formula; space group; system; functional; remark; result
ZrSiO4; I41/amd; F on O's site next to interstitial H, charge +1, spin 1/2, about C1 symmetry, nucleus: O with 1 Si at 1.61 Å and 2 Zr at 2.12 to 2.20 Å, 2.12 Å from the atom with the most spin; DD-PBE0 on HSE06 geometries; this charge is never the stable one; "¹⁷O isotropic hyperfine coupling constant 6.24 MHz; anisotropic ¹⁷O hyperfine coupling constant b (A∥ = a + 2b) -3.13 MHz; oxygen-17 quadrupole coupling constant (QCC) 2.90 MHz; Voronoi atomic spin population ρ 0.049 electrons"
Zr(NMe2)4 adsorbed on hydroxylated monoclinic HfO2(001), with 7.6 bridging OH per nm²; -; coverage 0.95 per nm², reacted: ZrC8H26N4 (with H2 from the surface, on O); rev-vdW-DF2//r2SCAN+rVV10; "not checked against measurements; other products may be lower"; reaction energy for chemisorption from the gas, with reaction at the surface (negative = exothermic) -2.65 eV
aqueous OH⁻ cleavage of the B-N bond of the B(NH2)2-NHB(NH2)2 cluster, a model of boron nitride; -; with 3 extra explicit water molecules and 1 M etchant, via an associative route; PBE0-D3(BJ)/SMD//B3LYP-D4; this method missed its lab check; Gibbs free energy of the product complex relative to the separated reactants at 25 °C -2.1 kJ/mol
amorphous InGaZnO4 capped with amorphous Al2O3; -; "Ga atom (bonded to 4 O at 1.87 to 1.92 Å; 3.3 Å from the defect's centre; 0.5 Å into the amorphous InGaZnO4 from the interface) at a Ga vacancy with added 2 H (charge +1; 2.0 Å into the amorphous InGaZnO4 from the interface) in a stack"; PBEsol ΔSCF on HSE06 geometries; "atoms' shifts narrowly missed their lab check; one small model of the interface; includes a wider rearrangement of the stack"; "Ga 2p binding energy shift relative to the average inside the defect-free amorphous InGaZnO4 0.37 eV; initial-state contribution to the Ga 2p core-level shift relative to the mean line position inside defect-free amorphous InGaZnO4 0.24 eV; screening contribution to the Ga 2p binding-energy shift with respect to the average inside the a-InGaZnO4 without the defect 0.13 eV"